First-principles data

Mn segregated at the Σ3 (111)[1-10] symmetric tilt grain boundary in fcc Rh, solute concentration at the boundary of 1 atom/0.75 nm² by GGA-PBEsol (remark: the same calculation in r2SCAN missed its lab check) => segregation energy from a substitutional site in bulk Rh (negative if bound) (most stable site) -0.06 eV